Simulation summary

r2SCAN predicts that a Pd_Cu center in Ca3Cu2Al7 [C2/m] (1/6 substitution) has a D(E) averaged from about 0.4 eV below to about 0.4 eV above EF of 0.370 states/eV per atom.